Within r²SCAN+rVV10, CuGaSe2(110) covered by ErAuSn(110) is found to have a work of separation of 1.35 J/m2, a minimum interfacial distance of 2.45 Å and an interfacial dipole of -0.699 eV. Within a dielectric-dependent hybrid+SOC, β-Al0.25In0.25Ga1.5O3/β-(In0.125Ga0.875)2O3, pseudomorphic on β-Ga2O3(001) (remark: this method failed a lab check: barrier for holes) is found to have a valence band offset Ev(β-Al0.25In0.25Ga1.5O3) − Ev(β-(In0.125Ga0.875)2O3) of -0.0101 eV. BaWO4(001) covered by TiSi2(010) [Cmcm] was studied in r²SCAN+rVV10, where its minimum interfacial distance equals 1.93 Å and its interfacial dipole equals 0.382 eV. Within r²SCAN+rVV10 with HSE06 band edges, a δ-NbN(100) contact on YCuO2(11-22) (remark: this method failed a lab check: a barrier's change between two metals on one substrate) is found to have an Ec − EF at the interface of 1.30 eV and an EF − Ev at the interface of 2.63 eV. Within a dielectric-dependent hybrid+SOC, LaGa0.75Sc0.25O3/AgNbO3 on K0.5Ag0.5TaO3(001) (remark: this method failed a lab check: barrier for electrons) is found to have a conduction band offset Ec(AgNbO3) − Ec(LaGa0.75Sc0.25O3) of -3.23 eV. Within r²SCAN, Fe2Co3(107) surface in I4/mmm, No. 139 is found to have a work function of 4.61 eV. Within r²SCAN+rVV10, R-3m NaLuS2(0001) on P63/mmc WSe2(0001) is found to have a work of separation of 0.288 J/m2, a minimum interfacial distance of 2.87 Å and an interfacial dipole of -0.964 eV. Within r²SCAN, Mg on amorphous ZrO2 (remark: a learned potential made the glass; this method failed a lab check: effective work function on HfO₂) is found to have an EWF of 3.50 eV. Within r²SCAN+rVV10 with HSE06 band edges, As2Te3(100) covered by PbS(100) is found to have a valence band offset Ev(PbS) − Ev(As2Te3) of 0.507 eV and a conduction band offset Ec(PbS) − Ec(As2Te3) of 0.285 eV. cubic LaAlO3(110) covered by BaNb2O6(010) was studied in r²SCAN+rVV10 with HSE06 band edges, where its valence band offset Ev(BaNb2O6) − Ev(LaAlO3) equals -0.775 eV and its conduction band offset Ec(BaNb2O6) − Ec(LaAlO3) equals -1.30 eV. a TiSi2(021) [Cmcm] contact on YAlO3(001) was studied in r²SCAN+rVV10 with HSE06 band edges (remark: this method failed a lab check: a barrier's change between two metals on one substrate), where its Ec − EF at the interface equals 3.27 eV and its EF − Ev at the interface equals 4.09 eV. Within r²SCAN+rVV10, ilmenite-structured ZnTiO3(10−14) covered by Zn(0001) is found to have a separation between the metal and substrate slabs of 1.98 Å. Within r²SCAN with HSE06 band edges, Al2O3 covered by BaIr (remark: a learned potential made the glass; doubtful) is found to have an EF − Ev at the interface of 4.81 eV. Within r²SCAN+rVV10 with HSE06 band edges, F-43m GaAs(110) on Fm-3m NaBr(100) is found to have a valence band offset Ev(GaAs) − Ev(NaBr) of 2.23 eV and a conduction band offset Ec(GaAs) − Ec(NaBr) of -1.81 eV. Be2Ge2AsP3 in C2 was studied in HSE06, where its calculated smallest direct gap equals 1.81 eV and its calculated band gap including spin-orbit coupling equals 1.44 eV. Dy2O2Te(103) covered by Mo(111) was studied in r²SCAN+rVV10 (remark: this method failed a lab check: work of separation), where its work of separation equals 1.76 J/m2.